DFT results

Crystal  Symmetry  Theory  Remark  Ga2BP3–Ga2BSb3 mixing energy (Cc endmembers as reference) [meV per atom]
triclinic Ga4B2Sb5P  No. 1  PBE+D3  doubtful: it includes the strain energy of another functional's geometry  40.94
triclinic Ga4B2Sb3P3  No. 1  DFT-LDA  -  80.17